First-principles data

isolated Cu adatom at an Mg-alloyed B-type step edge on Cu(111) (Mg in alternate edge sites) by transition-state theory on PBEsol with r2SCAN+rVV10's prefactor (remark: the same calculation in r2SCAN+rVV10 missed its lab check on barriers; the adatom is metastable, as it's lower once it enters or rearranges the surface; the added element's arrangement is assumed) → terrace diffusion hop rate per path at 25 °C 9e+10 s⁻¹